Q: What does HSE06 give for Ag$_{2}$In$_{2}$STe$_{3}$ (C2) (P = 1.5 GPa)?
A: The volume is 31 Å³/atom.

Q: What does PET-MAD-S 1.6+D3(BJ) (machine-learned potential) give for Hf$_{2}$S$_{3}$Se (Pm)?
A: The softest optical mode frequency at q = 0 (negative if unstable) is 61.07 cm-1.

Q: What does PBEsol give for CuAl$_{2}$PS$_{2}$ (I$\bar{4}$m2) (remark: without LO-TO splitting)?
A: The ω$_{max}$(Γ) is 460 cm-1.

Task: estimate the PBEsol result for Li$_{4}$NCl (R$\bar{3}$m) (-1% (0001) biaxial strain).
Answer: softest optical mode frequency at q = 0 (negative if unstable) 139.7 cm-1, mean phonon thermal conductivity κ$_{ph}$ at a temperature of 300 K 3.585 W/(m·K), in-plane (⊥ c) lattice thermal conductivity at 300 K 3.936 W/(m·K), lattice thermal conductivity κ$_{L}$ along c at 300 K 2.884 W/(m·K) and mean phonon thermal conductivity κ$_{ph}$ at 300 K, excluding phonon-isotope scattering 3.629 W/(m·K)